At the ωB97X-D3(BJ) level, the TS for the homogeneous vapor-phase exchange of ligands that converts Rh(CH2CHCH2)3 and Zn(C2H5)2 into Rh(CH2CHCH2)2(C2H5) and Zn(CH2CHCH2)(C2H5) (singlet-state reaction) shows a r(Zn–C) for the bond being formed of 2.44 Å and a Mayer bond order of the incipient Zn···C bond of 0.24.
At the HSE06 on r2SCAN geometries level, an H atom (neighbours Ga at 1.73 Å (which has 2 O), Zn at 1.78 Å (4 O), Zn at 2.24 Å (4 O); nearest O at 2.66 and 2.67 Å) at an O vacancy holding one H (charge 0; as H on metal; the missing O was bonded to 1 Ga and 2 Zn; nearest metals Zn at 1.6 Å, Zn at 1.8 Å, Ga at 2.2 Å, Zn at 3.3 Å and Ga at 3.3 Å) in amorphous InGaZnO4 of low density (5.53 g/cm³) (remark: not checked against measurements; a learned potential made the glass; this form is never the stable one in HSE06) shows an isotropic ¹H HFCC of 97 MHz, a ¹H HFCC (smallest-magnitude principal component) of 92.0 MHz, a principal ¹H hyperfine coupling constant of intermediate magnitude of 93.0 MHz and a ¹H A-tensor principal value (largest by absolute value) of 106 MHz.
According to harmonic transition-state theory on optB88-vdW//rev-vdW-DF2, the AlCl3 + NiCl2 → AlCl4 + NiCl reaction with all species adsorbed on Al-terminated NiAl(100) (remark: the same calculation in rev-vdW-DF2 missed its lab check on barriers; close to its periodic image, so may depend on the cell's size) has a log₁₀(k1/s⁻¹), forward step, per site with θ = 1 for each adsorbed reactant, T = 200 °C of 4.4, a log₁₀(k1/s⁻¹), forward step, per site with θ = 1 for each adsorbed reactant, T = 300 °C of 5.9, a log₁₀(k1/s⁻¹), forward step, per site with θ = 1 for each adsorbed reactant, T = 400 °C of 6.9 and a log10 of the reverse rate constant in s⁻¹ at 300 °C, per site at unit coverages of 8.1.
At the ωB97M-V/SMD//B3LYP-D4 level, the first transition state in the aqueous cleavage of the Si-O bond of Si(OH)2F-OSi(OH)3 (a cluster model of SiO2) by F⁻ (2 further explicit waters, etchant at 1 mol/L, associative path; at this point: Si-F forms) shows a Si(central)–O(leaving) Wiberg index of 0.71, a central Si atomic charge (IAO) of 1.98 e, an IAO atomic charge on the departing O atom of -1.02 e and a WBI(Si–F, forming) of 0.19.
At the r2SCAN+rVV10//rev-vdW-DF2 level, OOH/Ir(111) with 1.9 EtCp nm⁻² preadsorbed (surface cell area 1.61 nm²) (remark: the same calculation in rev-vdW-DF2 missed its lab check on clean surfaces; an adsorbed state may be short-lived) shows a ΔEf [H2O(g)/H2(g) reference] of 3.12 eV.
According to TASK, near-interface Ga vacancy in a pseudomorphic Al0.25Ga0.75N/GaN(0001) heterostructure (GaN side of interface 1, the Ga-face (0001) of GaN facing Al0.25Ga0.75N, 3.6 Å in, 4 N neighbours) (remark: one site in one model; the defect moves or rebonds away from this site; the same calculation in HSE06 missed its lab check) has a Fermi level position above the GaN VBM where the stable charge state changes between +3 and 0 of 0.13 eV.
According to rev-vdW-DF2, the surface reaction SiCl4(a) → SiCl3(a) + Cl(a) on the Si termination of TaSi2(10-12) in the presence of 11.8 preadsorbed Si atoms per nm² (surface cell area 1.53 nm²) (remark: this method missed its lab check on clean surfaces' barriers; DFT didn't follow the whole path; it binds differently on the clean surface) has a transition-state destabilization relative to the clean surface, both energies referenced to the gas (positive = less stable) of -0.03 eV.
According to HSE06, chromium hopping between interstitial positions in α-quartz germanium(IV) oxide (P3_121) (path: the lowest for long-range travel along one line, charge +3) (remark: a rival form or path lies close; not checked against measurements) has a pressure derivative of the migration barrier, dE_m/dP of 10.0 Å^3.
According to optB88-vdW//rev-vdW-DF2, the reaction CCHCHC* → 2 CHC* on Al/Ru-terminated RuAl(110) (remark: not checked against measurements) has an energy change of the surface reaction, each species adsorbed on its own of 0.37 eV.
At the ωB97M-V//ωB97X-D3(BJ) level, gaseous Hf(SiH3)(NMe2)3 (name: tris(dimethylamido)(silyl)hafnium) shows an E(cation//cation) − E(cation//neutral) of -0.77 eV.
At the DD-r2SCAN level, a fluorine–hafnium defect pair (F_i–Hf_Si) in alpha-quartz silicon(IV) oxide (P3_221) (spin magnetic moments of 1 and 0 μB in charge states 0 and -1, respectively, metastable in charge state 0) (remark: such values missed their lab check) shows a free-to-bound emission linewidth at 0 K (electron capture in charge state 0) of 0.79 eV and an emission FWHM at 0 K for hole capture in charge state -1 of 0.64 eV.
At the r2SCAN ΔSCF on r2SCAN+rVV10 geometries level, a Ti atom (bonded to 4 I, and to Co and 3 Si of the surface) of intact adsorbed TiI4 on clean CoSi2(111) surface with Si–Co–Si trilayer termination (surface coverage 0.91 nm⁻²) (remark: not checked against measurements; partly dissociated, with a bond stretched by over 18%; at best metastable, as a reacted form is lower; less sure for a transition metal in a compound) shows a core-level Ti 2p3/2 binding-energy shift (relative to Ti bonded to 4 I in gaseous titanium tetraiodide, after adding the adsorbate-free surface's work function) of -3.03 eV, an initial-state part of the Ti 2p3/2 shift (relative to Ti bonded to 4 I in gaseous titanium tetraiodide, after adding the adsorbate-free surface's work function) of -0.19 eV and a final-state (screening) part of the Ti 2p3/2 shift (relative to Ti bonded to 4 I in gaseous titanium tetraiodide, after adding the adsorbate-free surface's work function) of -2.84 eV.